Q: What does r²SCAN+rVV10 give for Fe2NbSb [P3m1]?
A: The theoretical bandgap energy is 0.00 eV.

Task: estimate the HSE06 with spin-orbit coupling result for Fr4Sr3CaBi4 [Pm, No. 6].
Answer: theoretical bandgap energy 0.81 eV